{"formula": "Zn2VO4", "sg": "Imma", "xc": "r2SCAN+U", "D_calc [g/cc]": 5.52, "ΔE vs. competing phases [meV per atom]": 20, "experiment": "Zn2VO4 (Fd-3m): density 5200 kg/m³"}
{"formula": "CsCl-type ZrPd", "xc": "PBE", "total magnetic moment per atom [Bohr magnetons per atom]": 0.00}
{"formula": "hexagonal ScCuGe", "sg": "P63mc", "xc": "r2SCAN", "enthalpy of formation [eV per atom]": -0.71}
{"formula": "tetragonal LiGeBO4", "sg": "I-4", "xc": "r2SCAN", "G [GPa]": 63, "elastic modulus (E) [GPa]": 156}